F on O's site next to Sc on Hf's site in monoclinic HfO2 [P21/c] (charge +1, spin 1/2, on the O site with 3 Hf at a mean 2.08 Å, about C1 symmetry, nucleus: O with 3 Hf at 2.05 to 2.12 Å, 2.72 Å from the atom with the most spin) was studied in r²SCAN on HSE06 geometries, where its quadrupole coupling eQVzz/h of ¹⁷O equals 0.89 MHz and its net spin on the atom (in its Voronoi cell) equals 0.063 electrons.
Within PBEsol on HSE06 geometries, a Ca substitutional on Al next to a Zr substitutional on Al (Ca_Al–Zr_Al) in alpha-aluminum oxide [R-3c] (charge -1, spin 1/2, about C3 symmetry, nucleus: O with 3 Al at 1.82 to 1.97 Å and 1 Zr at 2.08 Å, 2.08 Å from the atom with the most spin, mean of 3 alike) (remark: the sign means little, as η is near 1) is found to have a quadrupole coupling eQVzz/h of ¹⁷O of 2.59 MHz.
A Ni substitutional on Zr (Ni_Zr) in monoclinic zirconium dioxide (charge +2, spin 1, about C1 symmetry, nucleus: O with 3 Zr at 2.03 to 2.21 Å, 2.79 Å from the atom with the most spin) was studied in PBEsol on HSE06 geometries (remark: a lower, rearranged state exists; the sign means little, as η is near 1), where its quadrupole coupling eQVzz/h of ¹⁷O equals -1.45 MHz.